First-principles data

hybrid DFT (HSE06) run on RaHfS₃ (Pnma) finished: calculated band gap = 1.82 eV
hybrid DFT (HSE06) run on CsAsO3 (Pbcm) finished: calculated band gap = 5.12 eV
DFT (r2SCAN) run on scheelite-type HfSiO4 (I41/a) finished: calculated band gap = 5.47 eV [experimental value: HfSiO4 (amorphous): band gap = 6.0 eV]
hybrid DFT (HSE06) run on (HBr)(HI) (Pmn21) finished: calculated band gap = 4.83 eV